Calculated properties

According to WC, a substitutional Sb impurity at the Te site (site 2 of 2) in monoclinic LaY2In3Te6 in C2/m (sublattice concentration 1/18) (remark: doubtful: it includes the strain energy of another functional's geometry) has a ΔE_sub of 1.10 eV. At the vdW-DF3-opt2 level, a substitutional As impurity at the Si site (site 6 of 8) in rhombohedral Mo2Co2Ni3Si8 in R3m (sublattice concentration 1/24) (remark: doubtful: it includes the strain energy of another functional's geometry) shows a ΔE_sub of 0.41 eV. At the HSE06 level, a substitutional Se impurity at the I site (site 1 of 2) in rhombohedral RbKPb2I6 in R3 (sublattice concentration 1/18) shows a ΔE_sub of 1.92 eV. At the PBEsol level, a substitutional Bi impurity at the Pb site (site 1 of 2) in orthorhombic red lead in Pbam (sublattice concentration 1/12) shows a ΔE_sub of 0.11 eV. At the r2SCAN level, a substitutional Au impurity at the Hg site in monoclinic HgZn2Se3 in Cc (sublattice concentration 1/6) shows a ΔE_sub of 1.31 eV. According to vdW-DF-cx, a substitutional Ca impurity at the Ti site in H-phase Ti2AlC (sublattice concentration 1/16) (remark: doubtful: it includes the strain energy of another functional's geometry) has a ΔE_sub of 3.29 eV. At the r2SCAN level, a substitutional Al impurity at the Pt site (site 1 of 2) in monoclinic YRh2Pt in C2/m (sublattice concentration 1/9) shows a ΔE_sub of -0.11 eV. According to r2SCAN, a substitutional Mg impurity at the Ag site in tetragonal AgCu8 in I4/mmm (sublattice concentration 1/5) has a ΔE_sub of -0.66 eV. At the r2SCAN level, a substitutional Al impurity at the Sn site in hexagonal Cu10Sn3 in P63/m (sublattice concentration 1/6) (remark: doubtful) shows a ΔE_sub of -0.84 eV. At the PBEsol level, a substitutional Te impurity at the I site (3-fold site) in monoclinic Rb2NbBr2I4 in C2/m (sublattice concentration 1/16) shows a ΔE_sub of 0.90 eV. At the mBEEF level, a substitutional P impurity at the Si site (site 4 of 8) in monoclinic SnGeSi4 in Pm (sublattice concentration 1/16) (remark: doubtful: it includes the strain energy of another functional's geometry) shows a ΔE_sub of 0.56 eV. At the MACE-MPA-0 (machine-learned potential) level, a substitutional Rh impurity at the Co site in orthorhombic LaCoAl in Pbcm (sublattice concentration 1/8) shows a ΔE_sub of -1.27 eV. At the r2SCAN+SOC level, a substitutional Ag impurity at the In site (11-fold site) in tetragonal CaPtIn5 in P4/mmm (sublattice concentration 1/20) (remark: doubtful: it includes the strain energy of another functional's geometry) shows a ΔE_sub of 0.33 eV. At the HSE06 level, a substitutional Cd impurity at the Ag site (site 2 of 2) in monoclinic PtAgO2 in P2/m (sublattice concentration 1/6) shows a ΔE_sub of 0.01 eV. According to vdW-DF-C09, a substitutional As impurity at the Se site (site 1 of 4) in monoclinic Sn3Ge5Se5Te3 in Cm (sublattice concentration 1/10) (remark: doubtful: it includes the strain energy of another functional's geometry) has a ΔE_sub of 1.43 eV. According to PBEsol, a substitutional Te impurity at the S site (site 6 of 6) in triclinic Cd4Hg3S6Se in P1 (sublattice concentration 1/12) has a ΔE_sub of 0.51 eV.